With r2SCAN+D3(BJ), we obtain for Sn2TiS2Se4 in P-3m1 (+1.5% biaxial strain in the (0001) plane) (remark: without LO-TO splitting) a highest zone-center phonon of 296 cm⁻¹.

With r2SCAN meta-GGA, we obtain for In₅GaN₅As in P3m1 (remark: without LO-TO splitting) a highest zone-center phonon of 618 cm⁻¹.

With DFT-LDA, we obtain for stannite Cu₂CdSiTe₄ in I4̄2m ((110) plane strained biaxially by +3%) (remark: without LO-TO splitting) a highest zone-center phonon of 335 cm⁻¹.

With PET-MAD-S 1.6 (machine-learned potential), we obtain for Cd₂Mg₂S₃Se in Amm2 (remark: without LO-TO splitting) a highest zone-center phonon of 338 cm⁻¹.